V adatom on bare TaC(100); r²SCAN+rVV10 (remark: this method missed its lab check on barriers); lowest hopping diffusion barrier: 0.271 eV
a single Mn adatom on Au(111) under 3% of biaxial tension; DFT-PBEsol (remark: not checked against measurements); lowest hopping diffusion barrier: 0.080 eV; activation barrier for atomic exchange between the adatom and the surface layer: 0.394 eV
single V atom adsorbed on Ir(100); r²SCAN+rVV10 (remark: this method missed its lab check on barriers); lowest hopping diffusion barrier: 1.068 eV; activation barrier for atomic exchange between the adatom and the surface layer: 1.239 eV